r2SCAN+rVV10 predicts that tetrakis(dimethylamido)hafnium adsorbed on a full inhibitor layer of acetylacetone (enol) (bound by Hacac → C5H7O2* + ½ H2; 2.5 per nm²) on clean Ru(0001) surface (1.57 nm² cell) has a shortest distance from the molecule's H to an inhibitor's H of 2.15 Å, a height of the precursor's Hf above the undisturbed layer's top heavy atom of 0.4 Å and a net Bader charge of the adsorbed molecule of 0.03 e. r2SCAN+rVV10 predicts that dicarbonyl(cyclopentadienyl)(ethyl)ruthenium adsorbed on a full inhibitor layer of (dimethylamino)trimethylsilane (bound by SiMe3(NMe2) + H* → SiC3H9* + C2H7N; 2.8 per nm²) on amorphous SiO<sub>2</sub> surface with an OH density of 4.1 nm⁻² (1.45 nm² cell) (remark: one patch of a glass that a learned potential made; the slab has a lower form) has a shortest distance from the molecule's H to an inhibitor's H of 2.24 Å, a height of the precursor's Ru above the undisturbed layer's top heavy atom of 1.0 Å and a net Bader charge of the adsorbed molecule of -0.01 e. r2SCAN+rVV10 gives (cyclopentadienyl)tris(dimethylamido)hafnium adsorbed on a full inhibitor layer of butanoic acid (bound by nPrCOOH + OH* → C4H7O2* + H2O; 5.0 per nm²), less one molecule per cell, on amorphous HfO<sub>2</sub> surface with an OH density of 6.7 nm⁻² (1.19 nm² cell) (remark: one patch of a glass that a learned potential made) a shortest distance from the molecule's H to an inhibitor's H of 2.07 Å, a height of the precursor's Hf above the undisturbed layer's top heavy atom of 0.6 Å and a net Bader charge of the adsorbed molecule of 0.02 e. r2SCAN+rVV10 predicts that bis(ethylcyclopentadienyl)ruthenium adsorbed on a full inhibitor layer of hexanethiol (bound by HexSH → C6H13S* + ½ H2; 5.6 per nm²) on bare TiN(100) (1.78 nm² cell) (remark: its electronic state is in doubt) has a shortest distance from the molecule's H to an inhibitor's H of 2.20 Å, a height of the precursor's Ru above the undisturbed layer's top heavy atom of 4.6 Å and a net Bader charge of the adsorbed molecule of 0.00 e.